Computed values

Ba<sub>3</sub>ZrHf<sub>2</sub>O<sub>9</sub> in P4/mmm, No. 123 by DFT-PBEsol → calculated VBM–CBM gap 3.31 eV